DFT results

copper (Cu) in Fm-3m, cubic, substitutional-interstitial Ru-C pair (Ru on the Cu site), 4.08 Å pair in a 108-site cell, 1 host atom common to both first shells, C–Cu coordination number 6; r2SCAN meta-GGA (remark: not checked against measurements; may not be converged with the k-mesh); binding energy (positive if they attract) 0.022 eV
hafnia (HfO₂) in P4₂/nmc, tetragonal, Ar interstitial defect; r2SCAN meta-GGA (remark: this charge state isn't settled); distance from the Ar atom to its nearest neighbour, O (charge +2) 2.34 Å; distance from the Ar atom to its nearest neighbour, O (charge 0) 2.44 Å; distance from the Ar atom to its nearest neighbour, O (charge -1) 2.44 Å